First-principles data

r2SCAN+rVV10 predicts that InTa₄Te₆Se₂ in Imm2, no. 44 has a net magnetic moment μ of 0.1 μB/atom.

DFT-r2SCAN gives Mo₃Cr₃C in Fd-3m, no. 227 a net magnetic moment μ of 0.1 μB/atom.

DFT-r2SCAN gives Ag₄Ir₆O₁₉ in Imm2, no. 44 a net magnetic moment μ of 0.0 μB/atom.

DFT-r2SCAN predicts that Eu3Ni4Ga4 in I-43m has a net magnetic moment μ of 0.0 μB/atom.

DFT-r2SCAN gives Eu₂Co₁₂P₇ in P-6, no. 174 a net magnetic moment μ of 1.0 μB/atom.

r2SCAN+U predicts that Ba₃Fe(BO₃)₃ in R-3, no. 148 has a net magnetic moment μ of 0.0 μB/atom.

DFT-r2SCAN predicts that NpIrAl4Si2 in P4/mmm has a net magnetic moment μ of 0.0 μB/atom.

r2SCAN+rVV10 predicts that Ba6RhS2Cl3 in C2/m has a net magnetic moment μ of 0.1 μB/atom.

DFT-r2SCAN predicts that Cs₃Ag(PO₄)₂ in C2/m, no. 12 has a net magnetic moment μ of 0.0 μB/atom.

r2SCAN+U predicts that K2CoWO2(PO4)2 in P41212 has a net magnetic moment μ of 0.0 μB/atom.

DFT-r2SCAN gives Rb₄KAg₃F₁₂ in I4/mmm, no. 139 a net magnetic moment μ of 0.0 μB/atom.

r2SCAN+rVV10 gives TaNbSe4 in P-6m2 a net magnetic moment μ of 0.0 μB/atom.

DFT-r2SCAN gives RbNi(CN)2Br in I4/mmm a net magnetic moment μ of 0.0 μB/atom.

DFT-r2SCAN gives Fe2PtAu in Pmmm a net magnetic moment μ of 1.7 μB/atom.

DFT-r2SCAN predicts that CuMnPu₂O₈ in Cmmm, no. 65 has a net magnetic moment μ of 0.7 μB/atom.

r2SCAN+U+rVV10 predicts that NiTc₂O₈ in C2/m, no. 12 has a net magnetic moment μ of 0.0 μB/atom.